First-principles data

At the PET-OMat-S+D3(BJ) (machine-learned potential) level, BiSbTe3 (Cm) shows a minimum optical phonon frequency ω_min at the Γ point (imaginary modes negative) of 41.10 cm⁻¹.

At the PET-MAD-S 1.6 (machine-learned potential) level, zinc(II) oxide (ZnO) ((0001) plane strained biaxially by +3%, remaining dimensions unchanged) shows a minimum optical phonon frequency ω_min at the Γ point (imaginary modes negative) of 99.50 cm⁻¹.